formula, system, method, remark, nuclear quadrupole coupling constant C_Q of ⁷¹Ga [MHz]
low-density non-crystalline InGaZnO₄ (mass density 5.24 g/cm³), "Ga atom (bonded to 4 O at 1.82 to 1.87 Å) (the 3rd highest in coupling of 3 such), pristine structure from quench run 4", r²SCAN with semicore states, such values missed their lab check; a learned potential made the glass, 14.1